Computed values

compound; symmetry; system; functional; result
C2Cl4N3P; Cmcm; pressure: 4 GPa; r2SCAN+D3(BJ); lowest optical phonon at the zone centre (negative if imaginary) 44.63 cm⁻¹
Fe2Ga2O5; P-3m1; -; PBEsol+SOC; "density of states within about 0.2 eV of the Fermi level 0.338 states/eV per atom; largest spin moment on one atom 3.653 μB; largest orbital moment on one atom, in size 0.054 μB"